First-principles data

HSE06 on r2SCAN geometries run on AlN in F-43m, slip by 1/6[11-2] on (111), in the glide set, beside an intrinsic fault, as in twinning (remark: not checked against measurements) finished: γ_us (normal relaxation only, referenced to perfect crystal) = 2198 mJ/m², generalized stacking fault energy (GSFE) at the end of the slip path, referenced to the perfect crystal, relaxed only normal to the fault plane = -186 mJ/m²